According to PBEsol+D3(BJ), KNaTlPO4 [I-4, no. 82] (remark: doubtful: it includes the strain energy of another functional's geometry) has an energy of mixing from Na2TlPO4 and K2TlPO4 in the I-42m structure of -3.307 meV/atom.